Calculated properties

We ran PBEsol on SnWO5 in Pm and found that its lowest q = 0 optical phonon frequency ν_opt (minus sign if imaginary) is -104.5 cm^-1.

When NaTlSb2Se4 in C2/m is calculated with PET-OMAD-S (machine-learned potential), the lowest q = 0 optical phonon frequency ν_opt (minus sign if imaginary) is 46.78 cm^-1.

When Pt2PdNiSi4 in Pm is calculated with SevenNet-0 (machine-learned potential), the lowest q = 0 optical phonon frequency ν_opt (minus sign if imaginary) is 60.10 cm^-1.

When BaAlAsO3F2 in P-62c is calculated with SevenNet-l3i5 (machine-learned potential), the lowest q = 0 optical phonon frequency ν_opt (minus sign if imaginary) is -114.6 cm^-1.

We ran PBE on PtPd2 in I4/mmm and found that its lowest q = 0 optical phonon frequency ν_opt (minus sign if imaginary) is 109.8 cm^-1.

We ran PET-OMat-S (machine-learned potential) on TiWCo6 in P4/mmm and found that its lowest q = 0 optical phonon frequency ν_opt (minus sign if imaginary) is 134.9 cm^-1.

We ran SevenNet-0+D3(BJ) (machine-learned potential) on Sr2TiHfO6 in I4/m and found that its lowest q = 0 optical phonon frequency ν_opt (minus sign if imaginary) is -39.23 cm^-1.

When Pd2AuHg in Fm-3m is calculated with LDA, the lowest q = 0 optical phonon frequency ν_opt (minus sign if imaginary) is 117.9 cm^-1.

When monoclinic zirconium oxide is calculated with PBEsol, the lowest q = 0 optical phonon frequency ν_opt (minus sign if imaginary) is 107.1 cm^-1.

When SnPtS4 in P3m1 is calculated with PBE+D3(BJ), the lowest q = 0 optical phonon frequency ν_opt (minus sign if imaginary) is 29.28 cm^-1, the orientationally averaged electronic relative permittivity ε_r,∞ is 10.89 and the static refractive index n(0) averaged over directions is 3.299.

When Ta2Nb3C5 in R-3m is calculated with PET-OMAD-S (machine-learned potential), the lowest q = 0 optical phonon frequency ν_opt (minus sign if imaginary) is 74.56 cm^-1.

When AlB2-type HfB2 in P6/mmm (at 4 GPa) is calculated with PET-OMAD-S (machine-learned potential), the lowest q = 0 optical phonon frequency ν_opt (minus sign if imaginary) is 426.8 cm^-1.